- methyl-functionalized amorphous SiO₂ (model of SiOCH) with 2.8 Si-CH₃/nm² and 1.4 OH/nm², reaction O-H* + Ru(C6H6)(chd) → O-Ru(C6H6)(chd·H)* (Ru(C6H6)(chd) = (benzene)(1,3-cyclohexadiene)ruthenium) at a full inhibitor layer of (dimethylamino)trimethylsilane (bound by SiMe3(NMe2) + H* → SiC3H9* + C2H7N; 0.7 per nm²), 1.45 nm² of surface per supercell: optB88-vdW//r2SCAN+rVV10 (remark: not checked against measurements; one patch of a glass that a learned potential made; the slab may have a lower form) transition-state energy (relative to the separated reactants) 0.73 eV, activation barrier (from the adsorbed state) 1.56 eV, shift of the transition-state energy by the inhibitor (inhibited less uninhibited surface, each at its best site) 0.76 eV, reaction energy (from the separated reactants to the adsorbed products) -0.39 eV
- vacant O site at the (100)-oriented 180° domain wall in tetragonal-phase BaTiO₃, a, b lattice-matched to SrTiO₃, defect charge +2 e, position (0, 0.5, 0.5) in fractions of the non-polar parent unit cell, 1 defect/65 Å² of domain wall, wall constrained to stay flat while moving: PBEsol on r2SCAN+rVV10 geometries (remark: not checked against measurements; uncorrected for its images' field, which can attract the wall) barrier for the wall to step through the defect (easier direction) 0.263 eV, barrier for the wall to step through the defect (harder direction) 0.296 eV, highest overall climb for the wall to pass the defect (easier direction) 0.351 eV, highest overall climb for the wall to pass the defect (harder direction) 0.351 eV
- amorphous 3:1:2 indium-gallium-zinc oxide, O atom (neighbours In at 2.12 Å (which has 5 O), Zn at 2.15 Å (4 O), In at 2.17 Å (6 O), In at 2.29 Å (6 O)), defect-free, melt-quenched sample 6: LAK ΔSCF on r2SCAN geometries (remark: not checked against measurements; a learned potential made the glass) core-level O 1s binding-energy shift (relative to its element's mean in the defect-free film) -0.08 eV
- cubic Y2O3 (Ia-3), B migration by the vacancy mechanism, path: the lowest for long-range travel, on Y's site, paired with a vacancy of Y, charge -3: PBEsol (remark: not checked against measurements) migration barrier 2.51 eV
- gas-phase dissociative ionization e⁻ + MoCl3(NEt2) → MoCl3 + NEt2⁺ (rearranged) + 2 e⁻: r2SCAN-D4//ωB97X-D3(BJ) (remark: not checked against measurements) thermochemical threshold energy at 0 K 8.15 eV
- CaCu₂Si₂ (I4/mmm, No. 139): r²SCAN (remark: not checked against measurements) Fermi surface area summed over both spins 24.8 Å⁻², mean Fermi velocity 8.81 ×10⁵ m/s, density of states at the Fermi level 0.287 states/(eV atom)
- HfZrO4 (Pc), Al on Hf's site next to a vacancy of O, polar orthorhombic phase, Hf and Zr in alternate (001) planes, charge +1, on the O site with 2 Hf at 2.04 to 2.13 Å and 1 Zr at 2.17 Å, atom: Zr with 6 O at 2.01 to 2.18 Å, 2.4 Å from the defect: r2SCAN ΔSCF (remark: such values missed their lab check, which had only other elements) core-level Zr 3d binding-energy shift (relative to the perfect crystal) 0.19 eV, initial-state part of the Zr 3d shift (relative to the perfect crystal) 0.18 eV, final-state (screening) part of the Zr 3d shift (relative to the perfect crystal) 0.01 eV
- SiF₄ adsorbed on Si-terminated MnP-type RhSi(011) (axes b < a < c): detailed balance with unit sticking on rev-vdW-DF2 (remark: this method missed its lab check on binding energies) log10 of the desorption rate constant in s⁻¹ (200 °C) 12.8, log10 of the desorption rate constant in s⁻¹ (300 °C) 13.1, log10 of the desorption rate constant in s⁻¹ (400 °C) 13.2
- wurtzite AlN co-doped with Ca (16.7% of cation sites) and Ti (16.7% of cation sites), (0001) film, -2% epitaxial strain, one Al₃₂Ca₈Ti₈N₄₈ SQS supercell, single-domain state: PBEsol (remark: not checked against measurements) piezoelectric constant e33 1.21 C/m², piezoelectric constant e31 -0.72 C/m², piezoelectric constant e15 -0.45 C/m², piezoelectric constant e31,f of a clamped film -1.26 C/m²
- amorphous In-Ga-Zn oxide (In:Ga:Zn = 4:1:1), O atom (bonded to 3 In and 1 Zn at 2.01 to 2.34 Å), defect-free, quenched sample 3: HSE06 on r2SCAN geometries (remark: such values missed their lab check; a learned potential made the glass) quadrupole coupling C_Q of ¹⁷O 2.88 MHz
- a shorted capacitor of tetragonal (P4mm) KNbO3 (001) between SrO-ended SrMoO3(001) electrodes, 17 cation planes thick, ending in NbO2, cubic perovskite SrMoO3 strained to fit the film, abrupt single-domain model: LDA on r2SCAN+rVV10 geometries (remark: the same calculation in HSE06 missed its lab check; sensitive to the k-mesh; carriers spilled into the film in r2SCAN+rVV10, so barriers and fields reflect a pinned band edge, not the interface; rough, as the potential in the film isn't linear) electron barrier (interface that the polarization points away from) -0.41 eV, electron barrier (interface that the polarization points toward) -0.42 eV, hole barrier (interface that the polarization points away from) 1.91 eV, hole barrier (interface that the polarization points toward) 1.92 eV
- the reaction CH3CH2OH* → CH3CHOH* + H* on Mo(110) precovered with 1.8 CH2CHCHCH2 per nm², 1.12 nm² cell: optB88-vdW//rev-vdW-DF2 (remark: the same calculation in rev-vdW-DF2 missed its lab check on clean surfaces' barriers; any barrier to entering the layer is left out) energy of the transition state relative to the gas-phase reactant -0.14 eV
- bcc Mo(110) / Al-terminated θ-CuAl2(110) junction, bottom-up sequence, lattice matching 11:4 (surface cells), largest strain 2.6%, in-plane rotation of close-packed rows 13° per successive crystal: RPBE (remark: the same calculation in r2SCAN missed its lab check; an idealized interface; a lower structure may exist) work of adhesion (between the lower Mo and the upper CuAl2) 2.84 J/m²
- reaction Ta(Cp)* → Ta(cyclo[CCHCHCHCH])* + H* on N-terminated ε-TaN(10-11): RPBE//rev-vdW-DF2 (remark: this method puts whole depositions too far uphill) reaction energy (each species adsorbed separately) -0.20 eV
- low-density a-InGaZnO₄ model with ρ = 4.75 g·cm⁻³, O atom (neighbours Ga at 1.85 Å (which has 4 O), Zn at 1.91 Å (3 O), Ga at 1.92 Å (3 O); 3.11 Å from the defect) at an O vacancy holding two H (charge +1; as H2; the missing O was bonded to 1 Ga and 2 Zn; nearest metals Ga at 1.8 Å, Zn at 2.6 Å, Zn at 2.8 Å, In at 3.1 Å and Ga at 3.7 Å): LAK on r2SCAN geometries (remark: a learned potential made the glass; the structure isn't a minimum in HSE06; this form is never the stable one in HSE06) net s spin on the atom (in its PAW sphere) 0.011 electrons, net p spin on the atom (in its PAW sphere) 0.070 electrons
- RP Ba₃Ti₂O₇, (001) film at +2% biaxial strain, space group Fmm2, the ideal Ruddlesden-Popper cell's axes a ≤ b: LDA (remark: not checked against measurements; the cell is polar, so this may be a frozen ferroelectric's response) ionic polarization from formal charges 17.8 μC/cm²
- Zn/Mo co-doped zinc-blende AlN (12.5% Zn and 4.17% Mo, as fractions of cation sites), fully relaxed, single Al₄₀Zn₆Mo₂N₄₈ SQS: LDA (remark: the same calculation in HSE06 missed its lab check) calculated band gap (counting any defect levels) 0.36 eV
- (001)Si/SiO₂ structure, O dangling bond (backed by one Si) (charge -1; 4.0 Å into the amorphous SiO2 from the interface; nearest its centre are O at 0.0 Å, Si at 1.6 Å and Si at 1.8 Å) in a stack: PBEsol on HSE06 geometries (remark: atoms' shifts narrowly missed their lab check; one small model of the interface) initial-state O 1s binding-energy shift caused by the defect (one atom 3.8 Å from the defect's centre) -0.67 eV
- C₂H₄/wz-ZnO(101̄0), hydroxylated (terminal OH: 3.0 nm⁻², bridging OH: 3.0 nm⁻², H₂O: 3.0 nm⁻²), undissociated, 0.75 molecules/nm²: rev-vdW-DF2//r2SCAN+rVV10 (remark: not checked against measurements) adsorption energy (negative if bound) -0.26 eV
- unimolecular decomposition of ReO₃Br(g) to ReO₃(g) and Br(g): PBE0-D3(BJ)//ωB97X-D3(BJ) (remark: not checked against measurements) bond dissociation energy at 0 K 3.65 eV
- single yttrium adatom on suspended monolayer WS₂ (1H polytype) without defects: rev-vdW-DF2 on r2SCAN+rVV10 geometries (remark: the same calculation in r2SCAN+rVV10 missed its lab check) binding energy (at its deepest site, against the free atom, positive if bound) 1.93 eV, energy relative to the free atom (at the transition state for passing through) 3.55 eV
- the gas-phase dissociative ionization e⁻ + CFI → CF + I⁺ + 2 e⁻: PBE0-D3(BJ)//ωB97X-D3(BJ) thermochemical threshold energy at 0 K 12.39 eV
- 4H-SiC, oxygen–vacancy defect pair (O(C)–V(Si)), ground-state structure at each charge state q: HSE06 (remark: not checked against measurements) transition level above valence band (0/-1) 2.00 eV, pressure coefficient of the transition level's height above the valence band (0/-1) 5 meV/GPa, pressure coefficient of the transition level's depth below the conduction band (0/-1) -2 meV/GPa
- wurtzite CdS (P6₃mc, No. 186), silicon at the cadmium position (Si(Cd)): r2SCAN+rVV10 Bader charge of the Si atom (defect charge +2) 2.66 e
- diamond cubic Si (Fd3̄m, No. 227), indium–zinc defect pair (In(Si)–Zn(Si)), charge 0, spin 1/2, about Cs symmetry, nucleus: Si with 3 Si at 2.32 to 2.36 Å and 1 In at 2.54 Å, 4.56 Å from the atom with the most spin, mean of 2 alike: HSE06 (remark: the cell is far too small for this state; the isotropic part lacks core polarization) principal ²⁹Si hyperfine value (smallest in size) -1.13 MHz, principal ²⁹Si hyperfine value (middle in size) -1.19 MHz, principal ²⁹Si hyperfine value (largest in size) -19.7 MHz
- ring opening of cyclic C6* to a C6* chain on the Al-terminated Al₃Ti(110) surface, chain-C6: a chain of bare carbon atoms, ring-C6: a ring of bare carbon atoms: harmonic transition-state theory on optB88-vdW//rev-vdW-DF2 (remark: the same calculation in rev-vdW-DF2 missed its lab check on barriers; the surface itself rearranges) log10 of the forward rate constant in s⁻¹ (200 °C) 3.0, log10 of the forward rate constant in s⁻¹ (300 °C) 4.9, log10 of the forward rate constant in s⁻¹ (400 °C) 6.2, log10 of the backward rate constant in s⁻¹ (300 °C) -0.1
- first transition state in the aqueous cleavage of the B-O bond of [B(OH)3-OSiH3]⁻ (a cluster model of borosilicate glass) by acid hydrolysis with H3O⁺, 3 further explicit waters, etchant at 1 mol/L, dissociative path; at this point: B-O breaks: ωB97M-V/SMD//B3LYP-D4 B-O Wiberg bond order (bond to the leaving group) 0.33, intrinsic atomic orbital charge on the central B 0.92 e, intrinsic atomic orbital charge on the leaving O -0.82 e
- amorphous 4:2:3 indium-gallium-zinc oxide, O atom (neighbours Zn at 1.91 Å (which has 4 O), Zn at 1.94 Å (4 O), In at 2.01 Å (5 O); 3.25 Å from the defect) at an O vacancy (charge +2; the missing O was bonded to 1 In, 1 Ga and 1 Zn; nearest metals Zn at 2.2 Å, In at 2.2 Å, Ga at 2.3 Å, Zn at 3.3 Å and In at 3.4 Å): HSE06 on r2SCAN geometries (remark: such values missed their lab check; a learned potential made the glass) quadrupole coupling C_Q of ¹⁷O -4.27 MHz, field-gradient asymmetry η 0.79
- reaction NbBr5(g) + 7 SiH4(g) → NbSi2(s) + 5 SiH3Br(g) + 13/2 H2(g): optB88-vdW//rev-vdW-DF2 (remark: this method missed its lab check, putting depositions too far uphill) electronic reaction energy -1.41 eV, reaction free energy with each gas at 1 bar (200 °C) -3.48 eV, reaction free energy with each gas at 1 bar (300 °C) -3.88 eV, reaction free energy with each gas at 1 bar (400 °C) -4.29 eV
- gaseous NF2, name: nitrogen difluoride: ωB97M-V//ωB97X-D3(BJ) N 2p share of the orbital emptied by vertical ionization 67 %, F 2p share of the orbital emptied by vertical ionization 32 %, root-mean-square radius of the orbital emptied by vertical ionization 1.1 Å
- β-Si3N4(0001) with 6.0 NH2 and 6.0 NH per nm², O atom (bonded to C and Hf; one of 4 alike) of intact adsorbed Hf(OEt)4, coverage 0.67 per nm²: PBEsol ΔSCF on r2SCAN+rVV10 geometries (remark: not checked against measurements) core-level O 1s binding-energy shift (relative to O bonded to C and Hf in gaseous Hf(OEt)4) -1.40 eV
- SiCl₃CH₂CHCH₂ on the Ni/Si-terminated (111) surface of NiSi: rev-vdW-DF2 (remark: this method missed its lab check) adsorption energy (negative if bound) -1.80 eV, formation energy (against CH4(g), SiH4(g), HCl(g) and H2(g)) -1.37 eV